| Crystal | Space group | System | experiment | Functional | Result |
|---|---|---|---|---|---|
| Al$_{8}$TbY$_{3}$ | R3m | - | - | r2SCAN | density 4.40 g/cm3; formation energy with respect to competing phases 1 meV/atom; N(E$_{F}$) 0.60 per eV per atom |
| GaO$_{3}$Ti$_{4}$ | Cm | - | - | r2SCAN | density 5.42 g/cm3; formation energy with respect to competing phases 223 meV/atom; cohesive energy per atom 5.79 eV/atom; N(E$_{F}$) 0.33 per eV per atom |
| Be$_{4}$O$_{7}$Te | F$\bar{4}$3m | - | density 4.2 g/cm³ (cubic, powder, measured density) | r2SCAN | density 4.20 g/cm3; formation energy with respect to competing phases -62 meV/atom; cohesive energy per atom 5.47 eV/atom |
| Ag$_{3}$O$_{6}$Os | R$\bar{3}$ | - | - | r2SCAN | density 7.76 g/cm3; formation energy with respect to competing phases 98 meV/atom; cohesive energy per atom 3.87 eV/atom; N(E$_{F}$) 0.41 per eV per atom |
| SnTa2O6 | Pnma | - | - | r2SCAN | density 7.84 g/cm3; formation energy with respect to competing phases 58 meV/atom; cohesive energy per atom 6.71 eV/atom |
| Ti3NbC4 | Pm-3m | - | - | r2SCAN | density 5.64 g/cm3; formation energy with respect to competing phases 3 meV/atom; N(E$_{F}$) 0.23 per eV per atom |
| Ca$_{3}$NaS$_{3}$Si | Pban | - | - | r2SCAN | density 2.41 g/cm3; formation energy with respect to competing phases 38 meV/atom; cohesive energy per atom 4.43 eV/atom |
| MgZnSnO4 | Imma | - | - | r2SCAN | density 5.64 g/cm3; formation energy with respect to competing phases -8 meV/atom; cohesive energy per atom 4.68 eV/atom |
| Ca$_{6}$Mg$_{23}$ | Fm$\bar{3}$m | - | - | BEEF-vdW | density 1.70 g/cm3; formation energy with respect to competing phases 9 meV/atom; N(E$_{F}$) 0.61 per eV per atom |
| Cs$_{2}$F$_{4}$Sn | Aea2 | spin-unpolarized | - | r2SCAN | density 4.30 g/cm3; cohesive energy per atom 3.89 eV/atom |
| Ba$_{4}$CaO$_{12}$Se$_{2}$Zn | R$\bar{3}$m | - | - | r2SCAN | density 6.30 g/cm3; formation energy with respect to competing phases 52 meV/atom; cohesive energy per atom 4.69 eV/atom |
| Be8Ge7AsP16 | P-4 | - | - | r²SCANh | density 3.43 g/cm3 |
| LaNbO4 | Pnma | - | LaNbO4 (monoclinic, C2/c): density 5.906 g/cm³ (powder, X-ray density, XRD unit cell) | r²SCAN+rVV10 | density 5.95 g/cm3; cohesive energy per atom 7.17 eV/atom |
| α-Cs$_{2}$MoO$_{4}$ | Pnma | - | density 4.36 g/cm³ (orthorhombic, ceramic, 298 K, theoretical density from X-ray lattice parameters, powder XRD) | r2SCAN | density 4.35 g/cm3; formation energy with respect to competing phases -165 meV/atom; cohesive energy per atom 4.90 eV/atom |
| CsGe$_{3}$Ir$_{4}$ | P4/mmm | - | - | r2SCAN | density 10.82 g/cm3; cohesive energy per atom 5.29 eV/atom; N(E$_{F}$) 0.303 per eV per atom |
| Ge$_{6}$Ir$_{7}$Zn$_{4}$ | Im$\bar{3}$m | - | - | r2SCAN | density 13.14 g/cm3; formation energy with respect to competing phases 145 meV/atom; cohesive energy per atom 4.84 eV/atom; N(E$_{F}$) 0.44 per eV per atom |
| UO5Se | P2_1/m | - | - | r²SCAN+D4 | density 6.24 g/cm3; formation energy with respect to competing phases -29 meV/atom |
| B$_{2}$O$_{6}$Sr$_{3}$ | R$\bar{3}$c | - | - | r2SCAN | density 4.26 g/cm3; formation energy with respect to competing phases -80 meV/atom; cohesive energy per atom 6.26 eV/atom |
| BGe$_{11}$Mn$_{11}$O$_{36}$Sc | P1 | - | - | HSE06 | density 4.74 g/cm3; formation energy with respect to competing phases 18 meV/atom |
| As$_{3}$BiGa$_{6}$Ge$_{2}$ | Cm | - | - | r2SCAN | density 5.71 g/cm3; formation energy with respect to competing phases 89 meV/atom; cohesive energy per atom 3.12 eV/atom; N(E$_{F}$) 0.25 per eV per atom |
| C$_{2}$Hf$_{9}$N$_{8}$ | P$\bar{1}$ | - | - | r2SCAN | density 12.39 g/cm3; formation energy with respect to competing phases 59 meV/atom; cohesive energy per atom 7.53 eV/atom; N(E$_{F}$) 0.17 per eV per atom |
| GaTeI | Pnma | - | GaTeI (phase not stated): density 4.75 g/cm³ | r²SCAN+D4 | density 5.07 g/cm3; formation energy with respect to competing phases -37 meV/atom |
| Al$_{7}$BeCsMgO$_{18}$V$_{2}$ | R3m | - | - | r2SCAN | density 3.56 g/cm3; cohesive energy per atom 6.09 eV/atom |
| BF$_{5}$Mg | C2/c | - | - | r²SCAN+rVV10 | density 2.75 g/cm3; formation energy with respect to competing phases 17 meV/atom; cohesive energy per atom 5.21 eV/atom |
| L12 Pt3Zn | Pm-3m | - | - | r2SCAN | density 18.28 g/cm3; formation energy with respect to competing phases -5 meV/atom; cohesive energy per atom 4.99 eV/atom; N(E$_{F}$) 0.91 per eV per atom |
| Be$_{2}$Li$_{2}$Pd$_{3}$ | I4/mmm | - | - | r2SCAN | density 6.58 g/cm3; formation energy with respect to competing phases 10 meV/atom; cohesive energy per atom 3.78 eV/atom; N(E$_{F}$) 0.18 per eV per atom |
| InNi$_{2}$Sm$_{2}$ | Cmmm | - | - | r2SCAN | density 8.33 g/cm3; formation energy with respect to competing phases -30 meV/atom; N(E$_{F}$) 0.56 per eV per atom |
| Ba8ZrTi7O24 | I4mm | - | - | r2SCAN | density 6.01 g/cm3; formation energy with respect to competing phases 5 meV/atom; cohesive energy per atom 6.50 eV/atom |
| As$_{7}$Ga$_{32}$IrP$_{24}$ | P$\bar{4}$3m | - | - | r²SCANh | density 4.62 g/cm3; formation energy with respect to competing phases 49 meV/atom |
| Bi$_{24}$Pb$_{3}$S$_{4}$Te$_{24}$Th | R3m | - | - | r2SCAN | density 7.68 g/cm3; formation energy with respect to competing phases 68 meV/atom; cohesive energy per atom 2.73 eV/atom; N(E$_{F}$) 0.28 per eV per atom |
| Ir$_{2}$PtZr | P4/mmm | - | - | r2SCAN | density 17.78 g/cm3; formation energy with respect to competing phases 9 meV/atom; cohesive energy per atom 7.30 eV/atom; N(E$_{F}$) 0.42 per eV per atom |
| AsNd2O2SbZn2 | #10 | - | - | HSE06 | density 6.70 g/cm3 |